Task: estimate the one-shot HSE06 on r2SCAN+rVV10 orbitals and geometries result for a freestanding (-101)-oriented monoclinic ZrO$_2$ (P21/c) thin film with a thickness of 8 cation layers (O → 2 Cl substitution, 1 per 35 Å² on each side) (remark: not checked against measurements; the k-mesh can miss a band edge).
Answer: mean ionization potential (IP) of the top and bottom surfaces 9.10 eV, average electron affinity (EA) of the top and bottom surfaces 4.27 eV and calculated band-gap energy (counting any surface states) 4.83 eV

Task: estimate the r2SCAN+rVV10 result for an isolated slab with 2 metal-atom layers built from bulk antipolar Pbca Hf$_{0.5}$Zr$_{0.5}$O$_2$ in the (100) orientation (indices based on a 10.0 × 5.2 × 5.1 Å unit cell, layered Hf/Zr ordering, bare surfaces) (remark: the same calculation in HSE06 missed its lab check; the k-mesh can miss a band edge).
Answer: E$_{vac}$ − E$_{VBM}$(bulk) averaged over both surfaces 7.38 eV